{"compound": "(100)-oriented Sb2Te3 surface", "space_group": "Immm", "system": "6.5 Å slab", "method": "DFT (PBEsol)", "average distance from each atom to its closest neighbor [Å]": 2.963, "slab thickness between the outermost nuclei [Å]": 5.748, "shortest nearest-neighbor distance [Å]": 2.824}
{"compound": "FeC2N2S2", "space_group": "C2/m", "system": "two-dimensional structure, 2 ML", "method": "DFT (PBEsol)", "net spin moment [μ_B/atom]": 0.56}
{"compound": "MgY2Ge2", "space_group": "P4/mbm", "system": "neutral vacancy on the Mg sublattice, 30-atom supercell, elemental reference states", "method": "DFT (PBEsol)", "defect formation energy [eV]": 1.99}
{"compound": "Al2PAs", "space_group": "R3m", "system": "(11-20) surface, 9.9 Å film", "method": "DFT-LDA", "E_vac − E_CBM [eV]": 4.82}